crystal & space group & method & result \\
\hline
hexagonal La-Pd-Ga compound LaPd₃Ga₂ & P6/mmm & DFT (r2SCAN) & interband imaginary permittivity ε″ at 3 eV 10; interband imaginary permittivity ε″ at 5 eV 7.0 \\
LaNi2GaSn & P4/nmm & DFT (r2SCAN) & interband imaginary permittivity ε″ at 3 eV 9.9; interband imaginary permittivity ε″ at 5 eV 8.3 \\
rhombohedral Co-Ni compound Co₂Ni₃ & R-3m & DFT (r2SCAN) & interband imaginary permittivity ε″ at 3 eV 14; interband imaginary permittivity ε″ at 5 eV 4.1 \\
cubic Hf-Mo-Cr compound HfMoCr₄ & F-43m & DFT (r2SCAN) & interband imaginary permittivity ε″ at 3 eV 25; interband imaginary permittivity ε″ at 5 eV 9.3 \\
tetragonal Hf₂VAuN (hafnium vanadium gold nitride) & P4/mmm & DFT (r2SCAN) & interband imaginary permittivity ε″ at 0.5 eV 22; interband imaginary permittivity ε″ at 0.75 eV 24; interband imaginary permittivity ε″ at 1 eV 15; interband imaginary permittivity ε″ at 1.25 eV 17; interband imaginary permittivity ε″ at 1.5 eV 17; interband imaginary permittivity ε″ at 2 eV 20 \\
TiNbAl2 & P4/mmm & DFT (r2SCAN) & interband imaginary permittivity ε″ at 3 eV 15; interband imaginary permittivity ε″ at 5 eV 7.8 \\
Ba5CaMg4 & P4/mmm & DFT (r2SCAN) & interband imaginary permittivity ε″ at 0.5 eV 59; interband imaginary permittivity ε″ at 0.75 eV 37; interband imaginary permittivity ε″ at 1 eV 22; interband imaginary permittivity ε″ at 1.25 eV 12; interband imaginary permittivity ε″ at 1.5 eV 9.2; interband imaginary permittivity ε″ at 2 eV 11 \\
orthorhombic CeAsSe & Pnma & DFT (r2SCAN) & interband imaginary permittivity ε″ at 0.5 eV 6.9; interband imaginary permittivity ε″ at 0.75 eV 3.4; interband imaginary permittivity ε″ at 1 eV 2.1; interband imaginary permittivity ε″ at 1.25 eV 2.2; interband imaginary permittivity ε″ at 1.5 eV 3.3; interband imaginary permittivity ε″ at 2 eV 7.9 \\
VP3 & Imm2 & DFT (r2SCAN) & interband imaginary permittivity ε″ at 3 eV 27; interband imaginary permittivity ε″ at 5 eV 18 \\
tetragonal Y₂NiAl₄Ge₂ (yttrium nickel aluminum germanide) & I4/mmm & DFT (r2SCAN) & interband imaginary permittivity ε″ at 0.5 eV 9.0; interband imaginary permittivity ε″ at 0.75 eV 12; interband imaginary permittivity ε″ at 1 eV 21; interband imaginary permittivity ε″ at 1.25 eV 21; interband imaginary permittivity ε″ at 1.5 eV 23; interband imaginary permittivity ε″ at 2 eV 17 \\
PdPt8In2 & Immm & DFT (r2SCAN) & interband imaginary permittivity ε″ at 3 eV 12; interband imaginary permittivity ε″ at 5 eV 5.3 \\
orthorhombic La₁₂ZnSi₅ (lanthanum zinc silicide) & Immm & DFT (r2SCAN) & interband imaginary permittivity ε″ at 3 eV 12; interband imaginary permittivity ε″ at 5 eV 6.2 \\
hexagonal V₄GaC₃ (vanadium gallium carbide) & P6₃/mmc & DFT (r2SCAN) & interband imaginary permittivity ε″ at 3 eV 18; interband imaginary permittivity ε″ at 5 eV 13 \\
orthorhombic Ca-Y-Pt-Ga compound CaYPt₂Ga₄ & Amm2 & DFT (r2SCAN) & interband imaginary permittivity ε″ at 0.5 eV 36; interband imaginary permittivity ε″ at 0.75 eV 28; interband imaginary permittivity ε″ at 1 eV 28; interband imaginary permittivity ε″ at 1.25 eV 20; interband imaginary permittivity ε″ at 1.5 eV 17; interband imaginary permittivity ε″ at 2 eV 20 \\
monoclinic CaLaRhGe₂ (calcium lanthanum rhodium germanide) & C2/m & DFT (r2SCAN) & interband imaginary permittivity ε″ at 3 eV 11; interband imaginary permittivity ε″ at 5 eV 7.6 \\
tetragonal Ir-Zn-Al compound Ir₅ZnAl₄ & P4/mmm & DFT (r2SCAN) & interband imaginary permittivity ε″ at 3 eV 12; interband imaginary permittivity ε″ at 5 eV 7.6 \\
orthorhombic Ti-Ni-Pt compound Ti₂Ni₅Pt & Pbam & DFT (r2SCAN) & interband imaginary permittivity ε″ at 0.5 eV 3.5; interband imaginary permittivity ε″ at 0.75 eV 11; interband imaginary permittivity ε″ at 1 eV 30; interband imaginary permittivity ε″ at 1.25 eV 47; interband imaginary permittivity ε″ at 1.5 eV 45; interband imaginary permittivity ε″ at 2 eV 48 \\
monoclinic Y-Sc-Ag compound YSc₂Ag₆ & C2/m & DFT (r2SCAN) & interband imaginary permittivity ε″ at 0.5 eV 63; interband imaginary permittivity ε″ at 0.75 eV 36; interband imaginary permittivity ε″ at 1 eV 28; interband imaginary permittivity ε″ at 1.25 eV 23; interband imaginary permittivity ε″ at 1.5 eV 21; interband imaginary permittivity ε″ at 2 eV 16 \\
orthorhombic Y₂Ru₅B₄ (yttrium ruthenium boride) & Fmmm & DFT (r2SCAN) & interband imaginary permittivity ε″ at 0.5 eV 83; interband imaginary permittivity ε″ at 0.75 eV 67; interband imaginary permittivity ε″ at 1 eV 45; interband imaginary permittivity ε″ at 1.25 eV 25; interband imaginary permittivity ε″ at 1.5 eV 16; interband imaginary permittivity ε″ at 2 eV 12 \\
monoclinic Ir₃Te₄S₂ & C2/m & DFT (r2SCAN) & interband imaginary permittivity ε″ at 3 eV 20; interband imaginary permittivity ε″ at 5 eV 9.0 \\
tetragonal Ti-Ta-Co compound Ti₃TaCo₂ & P4/mmm & DFT (r2SCAN) & interband imaginary permittivity ε″ at 0.5 eV 63; interband imaginary permittivity ε″ at 0.75 eV 48; interband imaginary permittivity ε″ at 1 eV 37; interband imaginary permittivity ε″ at 1.25 eV 29; interband imaginary permittivity ε″ at 1.5 eV 26; interband imaginary permittivity ε″ at 2 eV 22 \\
trigonal Zr₃CN₂ & P-3m1 & DFT (r2SCAN) & interband imaginary permittivity ε″ at 3 eV 2.7; interband imaginary permittivity ε″ at 5 eV 8.1 \\
tetragonal Nb-Mo compound Nb₂Mo₃ & P4/mmm & DFT (r2SCAN) & interband imaginary permittivity ε″ at 3 eV 21; interband imaginary permittivity ε″ at 5 eV 21 \\
monoclinic Ba-Zn-In-Bi compound BaZnInBi₂ & C2/m & r²SCAN+rVV10 & interband imaginary permittivity ε″ at 0.5 eV 12; interband imaginary permittivity ε″ at 0.75 eV 21; interband imaginary permittivity ε″ at 1 eV 26; interband imaginary permittivity ε″ at 1.25 eV 22; interband imaginary permittivity ε″ at 1.5 eV 21; interband imaginary permittivity ε″ at 2 eV 18 \\
rhombohedral Hf₄NbC₅ (hafnium niobium carbide) & R-3m & DFT (r2SCAN) & interband imaginary permittivity ε″ at 3 eV 11; interband imaginary permittivity ε″ at 5 eV 10 \\
monoclinic Pd-Cu-Ag-Au compound PdCu₂AgAu & C2/m & DFT (r2SCAN) & interband imaginary permittivity ε″ at 0.5 eV 57; interband imaginary permittivity ε″ at 0.75 eV 18; interband imaginary permittivity ε″ at 1 eV 9.2; interband imaginary permittivity ε″ at 1.25 eV 10; interband imaginary permittivity ε″ at 1.5 eV 13; interband imaginary permittivity ε″ at 2 eV 12 \\
L21 Co₂FeGa & - & DFT (r2SCAN) & interband imaginary permittivity ε″ at 0.5 eV 4.9; interband imaginary permittivity ε″ at 0.75 eV 1.6; interband imaginary permittivity ε″ at 1 eV 1.7; interband imaginary permittivity ε″ at 1.25 eV 3.3; interband imaginary permittivity ε″ at 1.5 eV 18; interband imaginary permittivity ε″ at 2 eV 40 \\
tetragonal Ag₆ZnSb (silver zinc antimonide) & P4/mmm & DFT (r2SCAN) & interband imaginary permittivity ε″ at 0.5 eV 66; interband imaginary permittivity ε″ at 0.75 eV 63; interband imaginary permittivity ε″ at 1 eV 49; interband imaginary permittivity ε″ at 1.25 eV 27; interband imaginary permittivity ε″ at 1.5 eV 17; interband imaginary permittivity ε″ at 2 eV 9.8 \\
hexagonal Zr₄GaC₂S & P-6m2 & DFT (r2SCAN) & interband imaginary permittivity ε″ at 3 eV 12; interband imaginary permittivity ε″ at 5 eV 9.0 \\
Y4PtAl & F-43m & DFT (r2SCAN) & interband imaginary permittivity ε″ at 0.5 eV 62; interband imaginary permittivity ε″ at 0.75 eV 36; interband imaginary permittivity ε″ at 1 eV 35; interband imaginary permittivity ε″ at 1.25 eV 29; interband imaginary permittivity ε″ at 1.5 eV 24; interband imaginary permittivity ε″ at 2 eV 20 \\
orthorhombic ScPdP (scandium palladium phosphide) & Pnma & DFT (r2SCAN) & interband imaginary permittivity ε″ at 3 eV 15; interband imaginary permittivity ε″ at 5 eV 6.8 \\
hexagonal Pr-Mn-Bi compound Pr₃MnBi₅ & P6₃/mcm & r²SCAN+rVV10 & interband imaginary permittivity ε″ at 3 eV 16; interband imaginary permittivity ε″ at 5 eV 7.8 \\